First-principles data

Crystal  Space group  System  Functional  Remark  E_surf [J/m^2]
Nb3IrPt2  #123  (110) slab, film 7.9 angstroms in thickness  DFT (PBEsol)  -  2.86
Ti3Rh  #63  (001) slab, film 8.8 angstroms in thickness  r2SCAN+SOC  doubtful: it includes the strain energy of another functional's geometry  2.19
NaLuO2  R-3m  (10-10) surface, 9.5 Å film  HSE06 hybrid DFT  -  1.82
LaRuPdSi2  #119  (100) slab, film 10.3 angstroms in thickness  DFT (PBEsol)  -  1.76
In5N3P2  #160  (11-20) slab, film 5.6 angstroms in thickness  HSE06 hybrid DFT  doubtful: it includes the strain energy of another functional's geometry  0.76
Ti6AuAs2  #189  (10-10) slab, film 18.2 angstroms in thickness  r2SCAN+D3(BJ)-ATM+SOC  doubtful: it includes the strain energy of another functional's geometry  2.20
VCr  #65  (010) slab, film 10.4 angstroms in thickness  LDA (VWN)  doubtful: it includes the strain energy of another functional's geometry  3.22
Cs2AgNbS4  #70  (010) slab, film 10.6 angstroms in thickness  r2SCAN+D3(BJ)+SOC  doubtful: it includes the strain energy of another functional's geometry  0.30
HfMoSb4  Cm  (010) surface, 5.4 Å film  DFT-LDA  doubtful: it includes the strain energy of another functional's geometry  1.46
paratellurite (TeO2)  -  (100) slab, film 12.1 angstroms in thickness  mBEEF  doubtful: it includes the strain energy of another functional's geometry  0.38
L12 Pt3In  -  (111) slab, film 6.9 angstroms in thickness  HSE06 hybrid DFT  doubtful: it includes the strain energy of another functional's geometry  1.44
In2ZrF6  #12  (010) slab, film 7.7 angstroms in thickness  HSE06 hybrid DFT  -  0.09
BaHfSe3  #63  (010) slab, film 10.7 angstroms in thickness  HSE06 hybrid DFT  -  0.23
Zr3Rh2PdAl3  #189  (10-10) slab, film 12.3 angstroms in thickness  r2SCAN+SOC  doubtful: it includes the strain energy of another functional's geometry  2.18
Ca2Zn3  #71  (100) slab, film 6.6 angstroms in thickness  HSEsol  doubtful: it includes the strain energy of another functional's geometry  0.88
TaSn2  #140  (101) slab, film 10.8 angstroms in thickness  optB88-vdW  doubtful: it includes the strain energy of another functional's geometry  1.03